Q: What does r2SCAN meta-GGA give for BaSrAg₂Se₂F₂ in P4mm, tetragonal?
A: The band-gap shift per unit pressure is 46.3 meV/GPa, the computed change in band gap per unit volumetric strain is -2.54 eV, the computed direct band gap deformation potential ∂Eg,dir/∂ln V is -2.54 eV and the bulk modulus under hydrostatic loading is 54.9 GPa.

Q: What does HSE06 hybrid DFT give for HAs2PO6 in P21/c?
A: The computed band gap is 5.44 eV.